[PBE0-D3(BJ)/SMD//B3LYP-D4 with 12 explicit outer waters] the aqueous equilibrium [Ce(H2O)8]³⁺ + C4H2O4²⁻ ⇌ [Ce(C4H2O4)(H2O)8]⁺, ligand, in any protonation state: maleate (remark: the same calculation in ωB97M-V/SMD missed its lab check; the method's mean absolute error on like measurements is 3.3 log units): decadic logarithm of the complexation constant at 25 °C = 3.3
[r2SCAN-D4/SMD//B3LYP-D4 with 12 explicit outer waters] ligand substitution [Mo(H2O)6]³⁺ + C5H7O2⁻ → [Mo(C5H7O2)(H2O)4]²⁺ + 2 H2O in water, ligand, in any protonation state: acetylacetonate (remark: the same calculation in ωB97M-V/SMD missed its lab check; the method's mean absolute error on like measurements is 2.9 log units): decadic logarithm of the complexation constant at 25 °C = 16.5
[ωB97M-V/SMD//B3LYP-D4 with no outer waters] the aqueous equilibrium [Cu(NH2OH)2(H2O)4]²⁺ + NH2OH ⇌ [Cu(NH2OH)3(H2O)3]²⁺ + H2O, ligand, in any protonation state: hydroxylamine (remark: this method missed its lab check; the method's mean absolute error on like measurements is 9.3 log units): decadic logarithm of the complexation constant at 25 °C = 2.5, standard Gibbs energy of reaction (Δ_rG°) at 25 °C = -14.3 kJ/mol
[ωB97M-V/C-PCM//B3LYP-D4 with no outer waters] reaction [Al(H2O)6]³⁺ + C6H15NO3 ⇌ [Al(C6H15NO3)(H2O)5]³⁺ + H2O in aqueous solution, ligand, in any protonation state: triethanolamine (remark: the same calculation in ωB97M-V/SMD missed its lab check): decadic logarithm of the complexation constant at 25 °C = 16.1
[LC-ωPBE-D3(BJ)/SMD//B3LYP-D4 with no outer waters] the aqueous equilibrium [Hg(NO3)(H2O)5]⁺ + NO3⁻ ⇌ [Hg(NO3)2(H2O)4] + H2O, ligand, in any protonation state: nitrate (remark: the same calculation in ωB97M-V/SMD missed its lab check; the method's mean absolute error on like measurements is 10.4 log units): decadic logarithm of the complexation constant at 25 °C = 0.0
[ωB97M-V/SMD//B3LYP-D4 with no outer waters] formation of [Ge(C6H5O7)]⁻ from [Ge(H2O)4]²⁺ and C6H5O7³⁻ with release of 4 H2O in aqueous solution, ligand, in any protonation state: citrate (remark: this method missed its lab check; the method's mean absolute error on like measurements is 9.3 log units): decadic logarithm of the complexation constant at 25 °C = 42.8, standard Gibbs energy of reaction (Δ_rG°) at 25 °C = -244.5 kJ/mol
[LC-ωPBE-D3(BJ)/SMD//B3LYP-D4 with no outer waters] reaction [In(C3H4N2)2(H2O)4]³⁺ + C3H4N2 ⇌ [In(C3H4N2)3(H2O)3]³⁺ + H2O in aqueous solution, ligand, in any protonation state: imidazole (remark: the same calculation in ωB97M-V/SMD missed its lab check; the method's mean absolute error on like measurements is 10.4 log units): decadic logarithm of the complexation constant at 25 °C = 6.6
[r2SCAN-D4/SMD//B3LYP-D4 with 12 explicit outer waters] the aqueous equilibrium [Fe(H2O)6]²⁺ + I⁻ ⇌ [FeI(H2O)5]⁺ + H2O (remark: the same calculation in ωB97M-V/SMD missed its lab check; the method's mean absolute error on like measurements is 2.9 log units): decadic logarithm of the complexation constant at 25 °C = -0.8
[ωB97M-V/SMD//B3LYP-D4 with 12 explicit outer waters] formation of [Pb(C6H4O2)2]²⁻ from [Pb(C6H4O2)(H2O)2] and C6H4O2²⁻ with release of 2 H2O in aqueous solution, ligand, in any protonation state: catecholate (remark: this method missed its lab check; the method's mean absolute error on like measurements is 2.5 log units): decadic logarithm of the complexation constant at 25 °C = 8.0, standard Gibbs energy of reaction (Δ_rG°) at 25 °C = -45.6 kJ/mol
[r2SCAN-D4/SMD//B3LYP-D4 with 12 explicit outer waters] formation of [Sn(C2H3O2)2(H2O)2] from [Sn(C2H3O2)(H2O)3]⁺ and C2H3O2⁻ in aqueous solution with loss of H2O, ligand, in any protonation state: acetate (remark: the same calculation in ωB97M-V/SMD missed its lab check; the method's mean absolute error on like measurements is 2.9 log units): decadic logarithm of the complexation constant at 25 °C = 1.9
[ωB97M-V/SMD//B3LYP-D4 with 12 explicit outer waters plus a DLPNO-CCSD(T) correction found without them] the aqueous equilibrium [Au(C2O4)(H2O)2]⁺ + C2O4²⁻ ⇌ [Au(C2O4)2]⁻ + 2 H2O, ligand, in any protonation state: oxalate (remark: the same calculation in ωB97M-V/SMD missed its lab check; the method's mean absolute error on like measurements is 2.3 log units): decadic logarithm of the complexation constant at 25 °C = 9.4
[ωB97M-V/SMD//B3LYP-D4 with no outer waters] aqueous ligand exchange [Ru(H2O)6]²⁺ + Br⁻ → [RuBr(H2O)5]⁺ + H2O (remark: this method missed its lab check; the method's mean absolute error on like measurements is 9.3 log units): decadic logarithm of the complexation constant at 25 °C = 8.3, standard Gibbs energy of reaction (Δ_rG°) at 25 °C = -47.3 kJ/mol
[r2SCAN-D4/SMD//B3LYP-D4 with 12 explicit outer waters] reaction [Ti(H2O)6]³⁺ + H3SiO4⁻ ⇌ [Ti(H3SiO4)(H2O)5]²⁺ + H2O in aqueous solution, ligand, in any protonation state: silicate (remark: the same calculation in ωB97M-V/SMD missed its lab check; the method's mean absolute error on like measurements is 2.9 log units): decadic logarithm of the complexation constant at 25 °C = 7.9
[ωB97M-V/C-PCM//B3LYP-D4 with no outer waters] conversion of aqueous [In(C5H7O2)(H2O)4]²⁺ to [In(C5H7O2)2(H2O)2]⁺ with uptake of one C5H7O2⁻ and loss of 2 H2O, ligand, in any protonation state: acetylacetonate (remark: the same calculation in ωB97M-V/SMD missed its lab check; a structure keeps a stray imaginary mode): decadic logarithm of the complexation constant at 25 °C = 25.5
[ωB97M-V/SMD//B3LYP-D4 with 12 explicit outer waters] conversion of aqueous [Sc(C2H5NO2)(OH)(H2O)4]²⁺ to [Sc(C2H4NO2)2(H2O)3]⁺ with uptake of one C2H4NO2⁻ and loss of 2 H2O, ligand, in any protonation state: glycinate (remark: this method missed its lab check; the method's mean absolute error on like measurements is 2.5 log units): decadic logarithm of the complexation constant at 25 °C = 6.0, standard Gibbs energy of reaction (Δ_rG°) at 25 °C = -34.1 kJ/mol
[ωB97M-V/SMD//B3LYP-D4 with no outer waters] [Ga(H2O)6]³⁺(aq) + C6H18N4(aq) ⇌ [Ga(C6H19N4)(OH)(H2O)2]³⁺(aq) + 3 H2O, ligand, in any protonation state: triethylenetetramine (remark: this method missed its lab check; the method's mean absolute error on like measurements is 9.3 log units): decadic logarithm of the complexation constant at 25 °C = 35.4, standard Gibbs energy of reaction (Δ_rG°) at 25 °C = -202.3 kJ/mol
[PBE0-D3(BJ)/SMD//B3LYP-D4 with 12 explicit outer waters] formation of [Ru(C2H3O2)3(H2O)3] from [Ru(C2H3O2)2(H2O)4]⁺ and C2H3O2⁻ in aqueous solution with loss of H2O, ligand, in any protonation state: acetate (remark: the same calculation in ωB97M-V/SMD missed its lab check; the method's mean absolute error on like measurements is 3.3 log units): decadic logarithm of the complexation constant at 25 °C = 1.7